Computed values

The band of the umbrella of CH3 bonded to Si (5 modes per cell) at the reacting site after the step O-H* + SiMe3(NMe2) → O-SiMe3* + HNMe2 on α-cristobalite SiO2(101) surface with 2.4 trimethylsiloxy and 2.4 OH groups per nm² (1.6 nm² surface cell) was studied in GGA-PBEsol (remark: such values missed their lab check in r2SCAN+rVV10; one of several forms of this termination; the product may have lower forms), where its intensity-weighted ⟨ν̃_harm⟩ equals 1207 cm^-1.
The band of the Si-Ge stretch of GeH3 bonded to Si (mixed with the motion of the slab's own bonds; one mode per cell) at the reacting site after the step Ge2H6(g) → GeH3* + GeH3* (at the two atoms of one dimer (bare Si and bare Ge)) on otherwise H-covered Si(001)-2×1 (2.4 nm² cell) was studied in r²SCAN+rVV10 (remark: the product may have lower forms; less sure, as it couples to atoms that were held), where its vibrational frequency in the harmonic approximation equals 416 cm^-1 and its ν̃_harm with H replaced by ²H equals 419 cm^-1.
Within rev-vdW-DF2, the band of the skeletal bend at CH bonded to two C and Pt (mixed with the rock of CH2 bonded to C and Ru; antisymmetric Pt-C stretch of CH3 bonded to Pt; one mode per cell) at the reacting site after the step Pt(MeCp)Me3 → C9H15Pt* + H* (Pt(MeCp)Me3 dissociates at a C-H bond of the ring's methyl) on Ru(0001) covered by a quarter monolayer of hcp-hollow O in a (2×2) structure (1.0 nm² surface cell) (remark: such values missed their lab check in r2SCAN+rVV10; the product may have lower forms) is found to have a vibrational frequency in the harmonic approximation of 552 cm^-1.
The band of the skeletal bend at C bonded to three C and Ru (the higher in wavenumber of 2 such; one mode per cell) at the reacting site after the step Ru(dmbd)(CO)3 → Ru(dmbd)(CO)2* + CO (dmbd = 2,3-dimethylbutadiene) on α-Al2O3(0001) (hydroxylated, bridging OH: 15.3 nm⁻²) (1.4 nm² surface cell) was studied in GGA-PBEsol (remark: such values missed their lab check in r2SCAN+rVV10; the product may have lower forms), where its vibrational frequency in the harmonic approximation equals 604 cm^-1.
The band of the rock of CH3 bonded to N (the 3rd highest in wavenumber of 3 such; one mode per cell) at the reacting site after the step SiMe3* → SiMe2* + Me* (earlier: SiMe3(NMe2) dissociates at its bond to NMe2) on clean Al(111) surface (1.1 nm² surface cell) was studied in r²SCAN+rVV10 (remark: such values missed their lab check in r2SCAN+rVV10; the product may have lower forms), where its vibrational frequency in the harmonic approximation equals 1103 cm^-1 and its ν̃_harm with H replaced by ²H equals 843 cm^-1.
A silicon–silicon defect pair (Si_{Y}–Si_{Y}) in cubic O3Y2 (Ia-3, cubic) (charge +2, C1 symmetry, local vibrational mode: the 6th highest of 8, mainly a stretch of O-Si) was studied in r2SCAN meta-GGA (remark: its lab check passed, but had no case like this), where its vibrational frequency in the harmonic approximation equals 761 cm^-1 and its harmonic LVM frequency (²⁸Si → ³⁰Si at both defect Si atoms) equals 754 cm^-1.
Within rev-vdW-DF2, the band of the bend of OH bonded to three La (the highest in wavenumber of 4 such; one mode per cell) at the reacting site before the step O-H* + O-HfCl3* → (O)2HfCl2* + HCl (earlier: HfCl4 binds at O-H and loses Cl as HCl) on hydroxylated hexagonal La2O3(0001) at a coverage of 10.0 OH per nm² (1.2 nm² surface cell) (remark: such values missed their lab check in r2SCAN+rVV10; one of several forms of this termination) is found to have a vibrational frequency in the harmonic approximation of 697 cm^-1.
Within rev-vdW-DF2, the band of the antisymmetric C-H stretch of CH3 bonded to N (the highest in wavenumber of 3 such; 2 modes per cell) at the reacting site after the step SiMe2(NMe2)2 → SiMe2(NMe2)* + NMe2* on clean monoclinic HfO2(-111) surface (1.3 nm² surface cell) (remark: such values missed their lab check in r2SCAN+rVV10; the product may have lower forms) is found to have an intensity-weighted ⟨ν̃_harm⟩ of 3040 cm^-1.
An aluminum–silicon defect pair (Al_{In}–Si_{In}) in bixbyite In2O3 (Ia-3, cubic) (charge +1, C1 symmetry, local vibrational mode: the 6th highest of 8 found about its light atoms, mainly a stretch of O-Al) was studied in r2SCAN meta-GGA (remark: its lab check passed, but had no case like this; the structure may be metastable in r2SCAN; the defect has a further local mode, which wasn't calculated; may lie within the host's longitudinal optical band), where its vibrational frequency in the harmonic approximation equals 649 cm^-1.
Within HSE06 at r²SCAN's lattice, an indium–phosphorus defect pair (In_{Cd}–P_{Te}) in CdTe (charge 0, C3v symmetry, local vibrational mode: the 2nd highest of 2, 2-fold degenerate) is found to have an ω_harm (64-site cell, 1 k-point) of 291 cm^-1.
A beryllium–silicon defect pair (Be_{In}–Si_{In}) in InP (charge 0, Cs symmetry, local vibrational mode: the highest of 12 found about its light atoms) was studied in PBEsol at r²SCAN's lattice (remark: further local modes may be missing; the cell may be too small), where its ω_harm (64-site cell, 1 k-point) equals 482 cm^-1.
Within r²SCAN+rVV10, the band of the rock of CH3 bonded to Si (the higher in wavenumber of 2 such; 2 modes per cell) at the reacting site after the step N-H* + SiMe2(NMe2)2 → N-SiMe2(NMe2)* + HNMe2 on β-Si3N4(0001) functionalized with NH2 at 6.0/nm² and NH at 6.0/nm² (1.5 nm² surface cell) (remark: such values missed their lab check in r2SCAN+rVV10; the product may have lower forms) is found to have an intensity-weighted ⟨ν̃_harm⟩ of 846 cm^-1 and a ν̃_harm with H replaced by ²H of 738 cm^-1.
Within rev-vdW-DF2, the band of the bend of SiH bonded to three Ir (the lower in wavenumber of 2 such; one mode per cell) at the reacting site after the step SiH3* → SiH2* + H* (earlier: SiH4 dissociates at its bond to H) on clean Ir(111) surface (1.0 nm² surface cell) (remark: such values missed their lab check in r2SCAN+rVV10; one H had left the Si atom beforehand, which the equation doesn't show; the product may have lower forms) is found to have a vibrational frequency in the harmonic approximation of 515 cm^-1.
A phosphorus–oxygen defect pair (P_{Ge}–O_{i}) in zinc-blende GeSi (an ordered alloy, charge -1, C2v symmetry, local vibrational mode: the highest of 8, an asymmetric Si-O-Si stretch) was studied in RPBE at r²SCAN's lattice, where its ω_harm (64-site cell, 1 k-point) equals 666 cm^-1.
The band of the Ga-O stretch of O bonded to two Ga and two Zn (one mode per cell) at the reacting site before the step O-H* + O-ZnEt* → (O)2Zn* + C2H6 (earlier: ZnEt2 binds at O-H and loses Et as C2H6) on amorphous InGaZnO4 with 6.9 OH per nm² (1.2 nm² cell) was studied in r²SCAN+rVV10 (remark: such values missed their lab check in r2SCAN+rVV10; one small patch, and a learned potential made the glass; less sure, as it couples to atoms that were held), where its vibrational frequency in the harmonic approximation equals 513 cm^-1.
Within r²SCAN+rVV10, the band of the N-C stretch of CH2 bonded to C and N (mixed with the C-C stretch of CH3 bonded to C; rock of CH3 bonded to C; 2 modes per cell) at the reacting site after the step O-H* + Hf(NEtMe)4 → O-Hf(NEtMe)3* + HNEtMe on Ge(100)-(2×1) with coadsorbed OH and H (one pair per dimer, all OH along one edge of the dimer row) (1.3 nm² surface cell) (remark: the product may have lower forms) is found to have an intensity-weighted ⟨ν̃_harm⟩ of 891 cm^-1 and a ν̃_harm with H replaced by ²H of 729 cm^-1.
Within r2SCAN meta-GGA, a nitrogen–nitrogen defect pair (N_{i}–N_{i}) in AlN (charge 0, C1 symmetry, local vibrational mode: the highest of 3, mainly a stretch of N-N) is found to have a vibrational frequency in the harmonic approximation of 1501 cm^-1 and a harmonic vibrational wavenumber after double ¹⁴N → ¹⁵N substitution of the defect's two N atoms of 1450 cm^-1.
The band of the torsion of CH3 bonded to three Mo (one mode per cell) at the reacting site before the step Me* → CH2* + H* (earlier: Me is adsorbed alone) on clean Mo(110) surface (1.1 nm² surface cell) was studied in r²SCAN+rVV10 (remark: such values missed their lab check in r2SCAN+rVV10), where its vibrational frequency in the harmonic approximation equals 462 cm^-1 and its ν̃_harm with H replaced by ²H equals 328 cm^-1.
Within HSE06 at r²SCAN's lattice, a silicon–vacancy defect pair (Si_{Ga}–V_{Ga}) in GaN (charge -1, C1 symmetry, local vibrational mode: the highest of 6 found about its light atoms, mainly a stretch of N-Si) (remark: the defect has a further local mode, which wasn't calculated) is found to have a vibrational frequency in the harmonic approximation of 939 cm^-1.
Within r2SCAN meta-GGA, a nitrogen–phosphorus defect pair (N_{O}–P_{Si}) in tetragonal HfO4Si (I41/amd, tetragonal) (charge +1, Cs symmetry, local vibrational mode: the only one) (remark: its lab check passed, but had no case like this; may lie within the host's longitudinal optical band) is found to have a vibrational frequency in the harmonic approximation of 1131 cm^-1 and a ν̃_harm (¹⁴N → ¹⁵N at the defect's N) of 1129 cm^-1.
Within HSE06 at r²SCAN's lattice, C on As's site next to Te on As's site in zinc-blende AlAs (F-43m) (charge 0, Cs symmetry, local vibrational mode: the highest of 13 found about its light atoms, mainly a stretch of Al-C) (remark: further local modes may be missing) is found to have an ω_harm (64-site cell, 1 k-point) of 645 cm^-1.